| Formula | Space group | Method | Main peak position of the TDDFT energy-loss function [eV] |
|---|---|---|---|
| CaV4Se8 | F-43m | time-dependent r2SCAN | 19.3 |
| Zn2SiO5 | Imm2, no. 44 | time-dependent r2SCAN | 20.7 |
| vacancy-ordered double perovskite Cs2WCl6 | - | time-dependent r2SCAN | 23.2 |
| ZnNiSi2O6 | C2/c, no. 15 | time-dependent r2SCAN | 24.5 |
| Y3U2Ru4 | I4/mmm | time-dependent r2SCAN | 34.8 |
| MgIrZn2 | Cmcm, no. 63 | time-dependent r2SCAN | 17.3 |
| rock-salt SnTe | Fm-3m | time-dependent r2SCAN | 14.5 |
| LiScS2 | R-3m, no. 166 | time-dependent r2SCAN | 19.6 |
| Li2La2Si3 | Cmcm, no. 63 | time-dependent LDA | 14.0 |
| Ti4CN3 | R-3m, no. 166 | time-dependent r2SCAN | 25.0 |
| RhAs | Pnma | time-dependent r2SCAN | 23.4 |
| Li3Nb6O11 | P-3m1 | time-dependent r2SCAN | 24.0 |
| antiperovskite Mn3IrN | - | time-dependent r2SCAN | 25.1 |
| Mg(SCN)2 | C2/m, no. 12 | time-dependent r2SCAN | 19.1 |
| Ca2LaRuO6 | Pc, no. 7 | time-dependent r2SCAN | 36.0 |
| TiMoN2 | Pmmn, no. 59 | time-dependent r2SCAN | 27.2 |
| CoBe | Pm-3m | time-dependent r2SCAN | 25.4 |
| CaV4S8 | Cm | time-dependent r2SCAN | 21.2 |
| Ti4C3N | R-3m | time-dependent r2SCAN | 24.2 |
| CrP | Pnma | time-dependent r2SCAN | 21.9 |
| SrZnMoF7 | P2_1/c, no. 14 | time-dependent r2SCAN | 30.0 |
| Cs2TlRuF6 | Fm-3m | time-dependent r2SCAN | 22.3 |
| Mg3SeS2 | Cc, no. 9 | time-dependent r2SCAN | 16.2 |
| Pt | Fm-3m | time-dependent r2SCAN | 34.2 |
| Mn7C3 | Pnma | time-dependent r2SCAN | 25.3 |
| double perovskite Ba2MnMoO6 | Fm-3m, no. 225 | time-dependent LDA | 27.1 |
| NaMg2Al6VSi6O19(BO3)3(OH)3 | Cm, no. 8 | time-dependent r2SCAN | 25.0 |
| EuAl2S4 | Fddd, no. 70 | time-dependent r2SCAN | 18.0 |
| GeV4Se8 | I-4m2 | time-dependent r2SCAN | 19.9 |
| Al2AsP | P-4m2, no. 115 | time-dependent r2SCAN | 16.3 |
| NbV2P | Cmcm, no. 63 | time-dependent r2SCAN | 22.3 |
| LiCuAl2S4 | I-4, no. 82 | time-dependent r2SCAN | 18.7 |